Computed values

harmonic transition-state theory on optB88-vdW//rev-vdW-DF2 run on reaction Rh(EtCp)(chd)* + O* → Rh(cyclo[CH2CHCHCHCHCH])(EtCp)* + OH* on Rh(211) precovered with 7.9 O per nm², 1.78 nm² cell, chd: 1,3-cyclohexadiene (remark: the same calculation in rev-vdW-DF2 missed its lab check on clean surfaces' barriers; the layer rearranges into a higher form than its reference, and a lower one may exist; an adsorbate's ring lies on the surface, and has nearly left its metal; the surface itself rearranges; the barrier may be too low, as DFT didn't follow the whole path; may be too fast, as any rise to the separated fragments isn't counted) finished: log10 of the forward rate constant in s⁻¹ at 200 °C, per site at unit coverages = 8.7, log10 of the forward rate constant in s⁻¹ at 300 °C, per site at unit coverages = 9.5, log10 of the forward rate constant in s⁻¹ at 400 °C, per site at unit coverages = 10.0
harmonic transition-state theory on rev-vdW-DF2 run on the reaction MoOBr* → MoBr* + O* on Si-terminated Mo3Si(110) precovered with 17.7 Si per nm², 1.35 nm² cell (remark: this method missed its lab check on clean surfaces' barriers; the surface itself rearranges; the saddle has no imaginary mode on a rigid slab; the search may have missed a lower arrangement of the layer) finished: log10(kf/s⁻¹) at 200 °C = 7.0, log10(kf/s⁻¹) at 300 °C = 7.9, log10(kf/s⁻¹) at 400 °C = 8.6